A 2D sheet of BiSb₂GaTe₆ (Cm) (thickness of 3 layers) was studied in HSE06+D3, where its mean distance to the closest neighbouring atom equals 2.820 Å, its height difference Δz between the highest and lowest atoms equals 29.05 Å and its mean interlayer distance equals 10.61 Å.

Within TM, GaAlBAs₃ (Pm) is found to have a harmonic mean of the directional hole effective masses of 0.197 m0.

Within DFT-HSE06, the point defect Zr_Sc (8-fold site) in Sc₃PtNi₂ (P4/mmm) (substituted fraction x = 1/12) is found to have a DOS near EF (about ±0.4 eV) of 0.512 states/eV per atom.

The point defect W_Ga in rhombohedral lanthanum gallate (substituted fraction x = 1/8) was studied in DFT-r2SCAN, where its total spin moment ms of the cell equals 3 μB.